| Compound | Case | Functional | Remark | Average reaction energy per adsorbate (uncoated surface and gas as reference, negative = favourable) [eV] |
|---|---|---|---|---|
| H-terminated Ge(111) (one H per surface Ge atom) | ordered monolayer of the alkyne C20H38 (Ge-H* + R-C≡CH → Ge-CH=CHR*, R = octadecyl), packing density 4.81 molecules/nm², 2 per supercell | r2SCAN+rVV10 on rev-vdW-DF2 geometries | not checked against measurements | -3.59 |